{"formula": "SiGe (space group F-43m) doped with 7.3×10²⁰ cm⁻³ Zn occupying 3.12% of the Si sublattice", "case": "ordered alloy, periodic array of neutral dopants, at the undoped r2SCAN lattice, no spin-orbit coupling", "xc": "r2SCAN", "remark": "not checked against measurements", "number of free holes per dopant": 2}
{"formula": "hexagonal 2H-MoS2 (P63/mmc) with S sites 1.56% occupied by N (5.8×10²⁰ dopants/cm³)", "case": "bulk layered crystal, periodic array of neutral dopants, at the undoped r2SCAN+rVV10 lattice, no spin-orbit coupling", "xc": "TASK on r2SCAN+rVV10 geometries", "remark": "not checked against measurements", "number of free holes per dopant": 1}
{"formula": "AlP (F-43m) with Zn on 6.25% of the Al sites (1.5×10²¹ cm⁻³)", "case": "periodic array of neutral dopants, at the undoped r2SCAN lattice, no spin-orbit coupling", "xc": "r2SCAN", "remark": "not checked against measurements", "number of free holes per dopant": 1}
{"formula": "F-43m phase of InAs with Ca-for-In substitution at 6.25% of the In positions (doping level 1.1×10²¹ cm⁻³)", "case": "periodic array of neutral dopants, at the undoped r2SCAN+rVV10 lattice, no spin-orbit coupling", "xc": "LAK on r2SCAN geometries", "remark": "not checked against measurements", "number of free holes per dopant": 1}
{"formula": "F-43m phase of BAs with Ge-for-As substitution at 3.12% of the As positions (doping level 1.1×10²¹ cm⁻³)", "case": "periodic array of neutral dopants, at the undoped r2SCAN lattice, no spin-orbit coupling", "xc": "HSE06 on r2SCAN geometries", "remark": "not checked against measurements", "number of free holes per dopant": 1, "calculated band gap of the undoped host [eV]": 1.825}